formula, space group, system, theory, remark, result
pristine β-Si3N4(10-10), -, "W atom (in F4W; bonded to 4 F, and to 2 N of the surface) of reacted WF6 (split into F4W (on N) and 2 × F (on Si)), at a coverage of 0.76/nm²", r²SCAN on r²SCAN+rVV10 geometries, "other products may be lower; less sure, as electrons probably drifted into a level that the hole pulls down", "Bader charge on W in the core-hole state, including the charge of the hole 2.79 e; core-hole-induced increase in the adsorbate's Bader electron count (overestimates CT) 0.93"
ferroelectric orthorhombic HfO2, -, "silicon substituting for hafnium adjacent to a vacant oxygen site, charge -1, spin 1/2, on the O site with 3 Hf at a mean 2.10 Å, about C1 symmetry, nucleus: O with 1 Si at 1.75 Å and 2 Hf at 2.08 to 2.24 Å, 1.75 Å from the atom with the most spin", DD-PBE0 on HSE06 geometries, the electron may be partly the host's own, "Fermi contact hyperfine coupling a_iso of ¹⁷O -16.2 MHz; axial component of the ¹⁷O hyperfine tensor, (A∥ − A_iso)/2 -5.55 MHz; Voronoi spin population of the atom 0.037 electrons"
"reconstructed rutile TiO2(110) after fluorination, with terminal and bridging F and 5.2 O nm⁻² each replaced by 2 F", -, "removal of one surface atom as TiF4(g), surface area of 1.15 nm² per cell", r²SCAN+rVV10, "not checked against measurements; a rebuilt layer, which a real surface needn't reach; an upper bound; sensitive to the slab's thickness", "lowest-energy removal cost among the sites examined, any ligands taken off the surface 3.00 eV"
wurtzite Al0.67Sc0.33N(0001) film sandwiched between Ti-terminated TiN(111) electrodes under short-circuit conditions, -, "8 cation planes thick, ordered alloy with zigzag chains of the rarer cation, rock-salt TiN strained to fit the film, abrupt single-domain model, with Ta in place of the metal of the electrode's first plane at its top interface, polarized away from the top interface, planes counted from the interface that the polarization points away from", r²SCAN+rVV10, not checked against measurements; the electrode is strained by up to 5.6%; an electrode reconstructed, cation–anion polar displacement along the film normal in cation plane 1 0.61 Å; cation–anion polar displacement along the film normal in cation plane 2 0.52 Å; cation–anion polar displacement along the film normal in cation plane 3 0.53 Å; cation–anion polar displacement along the film normal in cation plane 4 0.54 Å; cation–anion polar displacement along the film normal in cation plane 5 0.54 Å; cation–anion polar displacement along the film normal in cation plane 6 0.54 Å
missing Ge atom close to the GeO2/Ge(001) heterointerface, -, "at a depth of 7.9 Å in the Ge from interface 1, site bound to 4 Ge, Fermi energy at the Ge valence band edge, Ge as reference state", HSE06, one site in one model; not checked against measurements, "formation energy, charge state 0 3.09 eV"
BaZrO3, "Pm-3m, #221", "cubic perovskite, ideal tensile test along [100], cell free to relax under zero stress in the other components", RPBE, not checked against measurements; in r2SCAN an instability sets in before the peak, nominal tensile strain at the stress maximum 20 %
Sb on Si's site near the interface of SiO2 on Si(001) (model 3), -, "interface 2, depth 1.2 Å into a-SiO2, 4 oxygen neighbors", TASK, one site in one model; shallow levels aren't counted; includes a wider rearrangement of the stack, stable charge state q for E_F = E_V (Si) 1 e; thermodynamically stable charge state for E_F at the Si CBM -1 e
loss of H⁺ from the neutral complex [TaF2(OH)3(H2O)] to give [TaOF2(OH)2(H2O)]⁻ in water, -, -, r²SCAN-D4/SMD//B3LYP-D4 with no outer waters and a literature proton hydration energy, the same calculation in ωB97M-V/SMD missed its lab check; the method's mean absolute error on like measurements is 4.0 log units, negative base-10 logarithm of the acid dissociation constant at 25 °C 3.6
N solute at the Σ = 7 (111) twist boundary in face-centred cubic Cu, -, "interstitial, 2.58 solute atoms/nm²", r2SCAN, -, "min. N-Cu interatomic distance, d_min 1.94 Å; net Bader charge of the N solute atom -1.22 e; extra boundary-normal displacement of the grains compared with the clean boundary (positive = expansion) 0.10 Å"
a-In-Zn-O (cation ratio In:Zn = 1:2), -, "In atom (bonded to 5 O; to 6 O without the defect; 3.26 Å from the defect) at interstitial H (charge +1; as a hydroxyl; nearest metals Zn at 2.3 Å, In at 2.7 Å, Zn at 2.8 Å, In at 2.9 Å and Zn at 3.0 Å)", r2SCAN, "not checked against measurements; a learned potential made the glass; includes a lasting rearrangement of the glass; without the cell's charged background, about 0.2 eV higher per unit of positive charge; with the core hole its sign may differ", "In 1s binding energy shift in the initial-state approximation, relative to the In mean in the pristine film 0.03 eV; In 1s binding energy shift without final-state effects, relative to the same atom in the absence of the defect -0.01 eV"
"reconstructed α-cristobalite SiO2(101) bearing NH2, after adsorption of 0.6 HF/nm²", -, surface area of 1.63 nm² per cell, HSE06//r²SCAN+rVV10, "the surface is metastable, as it has a lower form", "ΔV_vac relative to the unmodified surface, referenced to the bulk-like potential in the slab interior 0.20 eV"
"V_O defect in amorphous In-Zn oxide, In/Zn = 1/1", -, "162-atom supercell, sample 5", r²SCAN + transition-state theory, a learned potential made the glass; not checked against measurements; corrected for the glass's own relaxation, base-10 logarithm of the defect diffusivity in cm²/s at 100 °C in the +2 charge state -17.3; base-10 logarithm of the defect diffusivity in cm²/s at 200 °C in the +2 charge state -14.2
"near-interface Ga dangling bond (three N neighbours) with an extra O, Si3N4 on polar-face GaN", -, 0.6 Å into the GaN from its (0001) gallium-face interface with Si3N4 (interface 1), HISS, "one site in one model; the defect moves or rebonds away from this site; the site was built around H, so may be tight; a lower structure may be missing; the passivant also bonds to other atoms; not checked against measurements", "E_b(O) at constant q = -1 (vs. free O atom, E_b > 0 means bound) 7.28 eV; BE w.r.t. free O atom (positive = bound, E_F at GaN CB edge) 7.28 eV"
"tetragonal SrTiO3(001) (TiO2 termination), clean at the outset, carrying 9.9 adsorbed HCl per nm²", -, "removal of one surface atom as SrCl2(g), surface area of 1.21 nm² per cell", rev-vdW-DF2//r²SCAN+rVV10, "not checked against measurements; a rebuilt layer, which a real surface needn't reach; an upper bound", "lowest-energy removal cost among the sites examined, any ligands taken off the surface 3.58 eV"
reaction Al(N(CH3)2)2(Cp)* → Al(N(CH3)2)(Cp)* + N(CH3)2* on Al-terminated RuAl(100), -, -, rev-vdW-DF2, "this method missed its lab check; an adsorbate's ring lies on the surface, and has nearly left its metal", activation barrier relative to the adsorbed reactant 0.85 eV
aqueous reaction of water with the SiGe model cluster GeH2(SiH3)-SiH3 that breaks the Ge–Si bond, -, "neat H₂O, direct path not via an adduct, 2 added explicit H₂O", ωB97M-V/SMD//B3LYP-D4, this method missed its lab check; ωB97M-V's barriers for Ge and SiGe are far above those from measured etch rates, Gibbs free energy barrier at 25 °C (largest rise from the reactants or any preceding minimum) 209.7 kJ mol⁻¹; decadic logarithm of the Eyring–Polanyi rate per bond in s⁻¹ at 25 °C in neat water -23.9